Simulation summary

Calculations on an O atom (bonded to 2 Zr at 1.90 to 2.00 Å with an angle of 120°; 2.4 Å from the defect's centre; 0.2 Å into the amorphous SiO2 from the interface) at interstitial H (charge -1; 2.5 Å into the amorphous SiO2 from the interface) in a stack of a-ZrO₂ on a-SiO₂ with HSE06 ΔSCF (remark: atoms' shifts narrowly missed their lab check; one small model of the interface) yield an O 1s binding energy shift with respect to the same atom without the defect of -1.82 eV. Calculations on Mn on Ga's site next to interstitial N in wurtzite GaN [P63mc] (charge -1, spin 2, about Cs symmetry) with PBEsol on HSE06 geometries yield a total net spin on gallium atoms of 0.14 electrons, a total net spin on manganese atoms of 3.61 electrons and a total net spin on nitrogen atoms of 0.26 electrons. Calculations on O diffusion in bulk Cu with r2SCAN+rVV10 (remark: the same calculation in r2SCAN missed its lab check) yield an Em of interstitial O of 0.63 eV. With HSE06 ΔSCF on r2SCAN+rVV10 geometries, we obtain for a C atom (bonded to 2 O, and to O of the surface) of intact adsorbed CO2 on hydroxylated monoclinic HfO2(001), with 7.6 bridging OH per nm² (coverage 0.95 per nm²) (remark: its lab check passed, but had no case like this; a bond of the surface opens) a C 1s core ionization energy (relative to the vacuum level of the surface with no adsorbate, calibrated using one experimental peak) of 294.54 eV. Calculations on a surface Co atom (bonded to 9 Co, and to Cl and Ti of the adsorbate; 0.1 Å above the adsorbate-free surface's top heavy atom; one of 2 alike) beside the adsorbed product of the step TiCl3* → TiCl2* + Cl* (earlier: TiCl4 dissociates at its bond to Cl) on bare Co(0001) (coverage 1.19 per nm²) with r2SCAN+rVV10 (remark: the product may have lower forms) yield a smallest bond length d(Co–Co) of 2.43 Å, a longest Co–Co bond of 2.50 Å, a Co–Cl(ads) bond length of 2.54 Å and a Co–Ti(ads) bond length of 2.80 Å. With DFT (r2SCAN), we obtain for Be impurity in TiAl₃ [I4/mmm] (chemical-potential range limited by precipitation of the pure elements or by vacancies forming spontaneously, without other compounds as competing phases) (remark: this method missed its lab check; this route is in doubt) a Q (V_Al mechanism, equilibrium, Ti-rich, from the most stable site) of 3.11 eV and an equilibrium activation energy for diffusion by the Al vacancy mechanism, relative to its most stable site (Al-rich limit) of 3.69 eV. Calculations on interstitial H in amorphous Sn-Zn oxide (Sn:Zn = 1:2) (Fermi level at the conduction band minimum, against ½H2) with DD-PBE0 (remark: a learned potential made the glass; not checked against measurements) yield a standard deviation of the defect formation energy across sites (q = +1) of 0.22 eV. With DD-r2SCAN, we obtain for a defect pair of N substituting for O and C substituting for O in alpha-quartz SiO₂ [P3₂21] (lowest-energy configuration for each charge state) (remark: the supercell may bias an open shell's anisotropy; depends on the cell's size; not checked against measurements) a lowest principal value of the force dipole tensor at defect charge q = 0 (positive when it dilates the crystal) of -11.7 eV, a middle principal value of the elastic dipole tensor Pij at q = 0 (positive = expands the crystal) of -2.9 eV and a largest principal value of the elastic dipole tensor in charge state 0 (positive for lattice expansion) of 4.0 eV.